Simulation summary

At the r2SCAN+rVV10 with HSE06 band edges level, Lu2Sn2O7(110) with an Ag(110) overlayer (remark: this method failed a lab check: a barrier's change between two metals on one substrate) shows an E_c − E_F at the interface of 1.41 eV and an E_F − E_v at the interface of 3.04 eV.
According to HSE06 with r2SCAN's spin-orbit shift, a phosphorene/GaGeTe van der Waals heterostructure has a calculated E_g(bottom layer) of 1.58 eV and a calculated E_g(top layer) of 1.55 eV.